(CH3)2NNH2(a) → N(CH3)2(a) + NH2(a) on Mo(110) precovered with 2.7 × 10¹⁴ CH2CHCH2/cm² (A = 1.12 nm²) was studied in harmonic transition-state theory on optB88-vdW//rev-vdW-DF2 (remark: the same calculation in rev-vdW-DF2 missed its lab check on clean surfaces' barriers; the layer rearranges into a higher form than its reference, and a lower one may exist; any barrier to entering the layer is left out; may be too fast, as any rise to the separated fragments isn't counted), where its log10 of the reaction probability per collision from the gas (300 °C, if the layer doesn't block it) equals 0.0. the dissociation of adsorbed H2O into adsorbed OH and H on PF3-precovered Ru(0001) (2.9 PF3 per nm²) (A = 1.02 nm²) was studied in harmonic transition-state theory on optB88-vdW//rev-vdW-DF2 (remark: the same calculation in rev-vdW-DF2 missed its lab check on clean surfaces' barriers; any barrier to entering the layer is left out), where its log10 of the reaction probability per collision from the gas (300 °C, if the layer doesn't block it) equals -3.6. the dissociation of adsorbed CH3CH2I into adsorbed C2H5 and I on PF3-precovered Rh(111) (3.0 PF3 per nm²) (A = 1.01 nm²) was studied in harmonic transition-state theory on r2SCAN+rVV10//rev-vdW-DF2 (remark: the same calculation in rev-vdW-DF2 missed its lab check on clean surfaces' barriers; any barrier to entering the layer is left out; the slab's lower magnetic state isn't used), where its log10 of the reaction probability per collision from the gas (300 °C, if the layer doesn't block it) equals 0.0. Within harmonic transition-state theory on RPBE//rev-vdW-DF2, the reaction CH3CH2I* → C2H5* + I* on Ir(111) precovered with 2.9 CH2CHCH2 per nm² (1.03 nm² cell) (remark: the program warned about an electronic state; the layer rearranges into a higher form than its reference, and a lower one may exist; any barrier to entering the layer is left out) is found to have a log10 of the reaction probability per collision from the gas (300 °C, if the layer doesn't block it) of -16.2.